{"compound": "Ag2SbPS6", "space_group": "Cm", "method": "r2SCAN", "formation energy [eV per atom]": -0.17}
{"compound": "TaNb2C3", "space_group": "P-3m1", "method": "PET-OMAD-S (machine-learned potential)", "formation energy [eV per atom]": -0.65}
{"compound": "As5Ga3In3Sb", "space_group": "Cm", "method": "PBEsol", "formation energy [eV per atom]": -0.21}
{"compound": "FeMnO3", "space_group": "R3c", "method": "PBEsol", "remark": "not the ground state", "formation energy [eV per atom]": -1.38}
{"compound": "GeSi2N4", "space_group": "Pm", "method": "r2SCAN+D3(BJ)-ATM", "remark": "doubtful: it includes the strain energy of another functional's geometry", "formation energy [eV per atom]": -0.94}
{"compound": "hafnium(IV) oxide", "space_group": "P4_2/nmc", "method": "PBE", "remark": "doubtful: it includes the strain energy of another functional's geometry", "formation energy [eV per atom]": -3.40, "measured": "HfO2 (phase not stated): formation enthalpy -271.5 kcal/mol (298 K)"}
{"compound": "AlGeNa", "space_group": "P4/nmm", "method": "PBEsol", "formation energy [eV per atom]": -0.19}
{"compound": "hexagonal indium mononitride", "method": "vdW-DF-C09", "remark": "doubtful: it includes the strain energy of another functional's geometry", "formation energy [eV per atom]": -0.19, "measured": "formation enthalpy -4.8 kcal/mol (298 K)"}
{"compound": "SnGeSi8C10", "space_group": "P1", "method": "PBE", "formation energy [eV per atom]": -0.07}
{"compound": "CdLi2O4Si", "space_group": "C222_1", "method": "revTPSS", "remark": "doubtful: it includes the strain energy of another functional's geometry", "formation energy [eV per atom]": -2.16}
{"compound": "NbO8TaTiV", "space_group": "Pm", "method": "PBEsol", "formation energy [eV per atom]": -2.79}
{"compound": "GeSb2Se2Te2", "space_group": "R3m", "system": "two-dimensional crystal, 1 monolayer", "method": "TPSS", "remark": "doubtful: it includes the strain energy of another functional's geometry", "formation energy [eV per atom]": -0.18}
{"compound": "bismuth disulfide", "space_group": "C2/m", "method": "PBE", "formation energy [eV per atom]": -0.28}
{"compound": "NbO8Sn2V", "space_group": "Immm", "method": "PBEsol", "formation energy [eV per atom]": -2.16}
{"compound": "As4B3Ga", "space_group": "P-43m", "method": "PBEsol", "formation energy [eV per atom]": 0.08}
{"compound": "AuCu2Ti", "space_group": "P4/mmm", "method": "BLYP", "remark": "doubtful: it includes the strain energy of another functional's geometry", "formation energy [eV per atom]": -0.04}
{"compound": "Ge2O6Ti", "space_group": "C2", "method": "PBEsol", "formation energy [eV per atom]": -2.15}
{"compound": "AgAuIn", "space_group": "R3m", "method": "PBEsol", "formation energy [eV per atom]": -0.02}
{"compound": "AgAlSb2Se5", "space_group": "P3m1", "system": "two-dimensional crystal, 1 monolayer", "method": "LDA", "remark": "doubtful: it includes the strain energy of another functional's geometry", "formation energy [eV per atom]": -0.28}
{"compound": "Cd2IP", "space_group": "P3m1", "method": "PBEsol", "formation energy [eV per atom]": -0.25}
{"compound": "Ag2Cu2Ni8Sb3Sn", "space_group": "I4/mmm", "method": "LDA", "formation energy [eV per atom]": -0.01}
{"compound": "Y4C4IBr3", "system": "sheet", "method": "PBEsol", "formation energy [eV per atom]": -1.17}
{"compound": "iron monosulfide", "space_group": "P4/nmm", "method": "SevenNet-l3i5 (machine-learned potential)", "remark": "doubtful: it includes the strain energy of another functional's geometry", "formation energy [eV per atom]": -0.54, "measured": "FeS (α, P-62c): formation enthalpy -95.1 kJ/mol"}
{"compound": "CdLiO2", "space_group": "R-3m", "method": "PBEsol", "formation energy [eV per atom]": -1.09}